Computed values

According to r²SCAN+rVV10, Si2Te3 (P-31m) has an atomic volume of 28.3 Å³ per atom.
According to HLE17, Zr₅N₄ (R3̄m) (at p = 5 GPa) has a DOS near EF (about ±0.2 eV) of 0.498 states/eV per atom.